TlBi (space group F-43m), (110) surface, 14.5 Å film | rVV10 (remark: doubtful: the cells may differ in a second way, such as a distortion that only some of them made, so their differences needn't come from the stated change) | density of states within about 0.2 eV of the Fermi level 0.197 states/eV per atom
(11$\bar{2}$0)-oriented C$_{3}$Si$_{5}$ surface (space group R3m, No. 160), 7.9 Å film | WC (remark: doubtful: it includes the strain energy of another functional's geometry) | surface energy 1.70 J/m2
ZrMoS$_{4}$ (space group P$\bar{6}$m2, No. 187), bromine substitutional on sulfur (next to 3 Zr), 1 in 16 | PBE+D3(BJ) | lattice constant a 3.335 Å | lattice constant c 12.20 Å | mean distance from the doped site to its 3 nearest neighbours 2.741 Å | change in volume per atom 1.315 %
(010)-oriented HfSiO$_{4}$ surface (space group Cmmm, No. 65), 13.0 Å film | PW91 | electron affinity 5.70 eV